Experiment gives EuSi2 (phase not stated) a density of 5.46 g/cm³ (298 K, tetragonal crystals). With PBEsol, we obtain for europium disilicide (space group P4$_1$32, No. 213) a density of 5.449 g/cm³, a mean distance to the nearest neighbour of 2.595 Å, a lattice constant a of 6.330 Å and a mean distance from the Eu site to its 8 nearest neighbours of 3.164 Å.

Calculations on In$_3$Ag$_5$O$_4$ (space group Pm, No. 6) with PBEsol yield a density of 7.574 g/cm³, a mean distance to the nearest neighbour of 2.114 Å, a lattice constant a of 4.861 Å, a lattice constant b of 6.471 Å, a lattice constant c of 6.608 Å and a β of the conventional cell of 91.47 °.

Calculations on HfZrCN (space group R3m, No. 160) with LDA yield a density of 10.36 g/cm³, a mean distance to the nearest neighbour of 2.269 Å, a lattice constant a of 3.223 Å, a lattice constant c of 15.80 Å and a mean distance from the Zr site to its 6 nearest neighbours of 2.296 Å.

Calculations on CdSn3Mg2O6 (space group P4mm) with PBE+D3(BJ) yield a density of 5.415 g/cm³, a mean distance to the nearest neighbour of 2.134 Å, a lattice constant a of 3.958 Å, a lattice constant c of 12.00 Å and a mean distance from the Mg site to its 4 nearest neighbours of 2.007 Å.

In the lab, Sr (Fm-3m) shows a density of 2540 kg/m³ (293 K) and a = 6.1 Å (fcc). With PBE, we obtain for fcc strontium a density of 2.662 g/cm³, a mean distance to the nearest neighbour of 4.260 Å, a lattice constant a of 6.024 Å and a mean distance from the Sr site to its 12 nearest neighbours of 4.260 Å.

With PBEsol, we obtain for Ti$_3$YN (space group Pm$\bar{3}$m, No. 221) a density of 5.238 g/cm³, a mean distance to the nearest neighbour of 2.315 Å, a lattice constant a of 4.275 Å and a mean distance from the Y site to its 12 nearest neighbours of 3.023 Å.

With PBEsol, we obtain for K$_2$LaAlTe$_4$ (space group C2/m, No. 12) a density of 4.617 g/cm³, a mean distance to the nearest neighbour of 3.065 Å, a lattice constant a of 16.41 Å, a lattice constant b of 4.336 Å, a lattice constant c of 7.734 Å and a β of the conventional cell of 99.50 °.

Calculations on ordered Mg$_{0.25}$Cd$_{0.75}$MnO$_2$ (space group P3m1, No. 156) with PBEsol (remark: not the ground state) yield a density of 5.263 g/cm³, a mean distance to the nearest neighbour of 2.031 Å, a lattice constant a of 6.825 Å, a lattice constant c of 5.548 Å and a mean distance from the Mn site to its 4 nearest neighbours of 2.035 Å.

Calculations on ZrSSe (space group C2/m, No. 12) with PBE+D3(BJ) yield a density of 4.835 g/cm³, a mean distance to the nearest neighbour of 2.588 Å, a lattice constant a of 13.35 Å, a lattice constant b of 3.686 Å, a lattice constant c of 6.378 Å and a β of the conventional cell of 117.7 °.

With PBEsol, we obtain for CoPtSi4 (space group R-3m) a density of 7.167 g/cm³, a mean distance to the nearest neighbour of 2.323 Å, a lattice constant a of 3.883 Å, a lattice constant c of 39.01 Å and a mean distance from the Pt site to its 8 nearest neighbours of 2.473 Å.

Experiment gives YTaO4 (phase not stated) a density of 7.5 g/cm³ (Nb-activated phosphor). With r2SCAN, we obtain for yttrium tantalate (space group P$\bar{4}$m2, No. 115) a density of 8.111 g/cm³, a mean distance to the nearest neighbour of 2.096 Å, a lattice constant a of 3.563 Å, a lattice constant c of 5.384 Å and a mean distance from the Y site to its 4 nearest neighbours of 2.175 Å.

Calculations on Ta$_2$MoOs (space group Fm$\bar{3}$m, No. 225) (-1.5% isotropic strain within the (001) plane) with PBE yield a density of 16.70 g/cm³, a mean distance to the nearest neighbour of 2.756 Å, a shortest distance from Mo to its first shell of neighbours of 2.756 Å, a longest distance from Mo to its first shell of neighbours of 2.756 Å and a strain normal to the (001) plane of 0.989 %.